Calculated properties

When three-step thermal ALD cycle (TiF₄ / SiCl₄ / H₂) depositing TiSi₂ on Si-terminated C49-TiSi₂(021) with axes a < c < b (doses: 10 Pa for 2 s then 100 Pa for 10 s then 100 Pa for 10 s, with 5 s purges) is calculated with a mean-field microkinetic model on RPBE//rev-vdW-DF2 (worse than guessing on published processes) (remark: this model missed its lab check; some by-products' volatility is assumed; no growth of TiSi2; that may be false, as this functional puts deposition too far uphill), the net Si growth per cycle (400 °C) is 0.00 atoms/nm² and the net Ti growth per cycle (400 °C) is 0.00 atoms/nm².
We ran a mean-field microkinetic model on optB88-vdW//rev-vdW-DF2 (worse than guessing on published processes) on thermal ALD of TiSi on Si-terminated TiSi(210) (axes b < c < a) from Ti(CH3)2Cp2, then SiH4 (doses: 10 Pa for 2 s then 100 Pa for 10 s, with 5 s purges) (remark: this model missed its lab check; growth from the precursor alone may be false; the model has no sink for the precursor's carbon, so any that stays limits growth; no growth of TiSi, with solid C favoured; that may be false, as this functional puts deposition too far uphill) and found that its net Si growth per cycle (300 °C) is 0.00 atoms/nm² and its net Ti growth per cycle (300 °C) is 0.00 atoms/nm².
When thermal ALD of ZrSi2 on Si-terminated ZrSi2(021) (axes c < a < b) from Zr(N(CH3)2)4, then SiHCl3, then H2 (doses: 10 Pa for 2 s then 100 Pa for 10 s then 100 Pa for 10 s, with 5 s purges) is calculated with a mean-field microkinetic model on r²SCAN+rVV10//rev-vdW-DF2 (worse than guessing on published processes) (remark: this model missed its lab check; growth from the precursor alone may be false; the model has no sink for the precursor's carbon, so any that stays limits growth; saturation is unsure, as dense layers rebuild the surface; unlimited, CVD-like growth from an endless supply of gas, off the film's composition, with solid ZrC favoured), the net Si growth per cycle (300 °C) is 1.7 atoms/nm² and the net Zr growth per cycle (300 °C) is 1.4 atoms/nm².
When thermally activated (plasma-free) ALD of Ti₅Si₃ on Ti₅Si₃(0001) exposing both Si and Ti, half-cycles in the order Ti(CH₃)Cl₃, Si₃H₈ (doses: 10 Pa for 2 s then 100 Pa for 10 s, with 5 s purges) is calculated with a mean-field microkinetic model on r²SCAN+rVV10//rev-vdW-DF2 (worse than guessing on published processes) (remark: this model missed its lab check; growth from the precursor alone may be false; the model has no sink for the precursor's carbon, so any that stays limits growth; saturation is unsure, as dense layers rebuild the surface; no growth of Ti5Si3, with solid SiC favoured; that may be false, as this functional puts deposition too far uphill; the outcome rests on a by-product's vapour pressure, which is very unsure), the net Si growth per cycle (200 °C) is 0.00 atoms/nm² and the net Ti growth per cycle (200 °C) is 0.00 atoms/nm².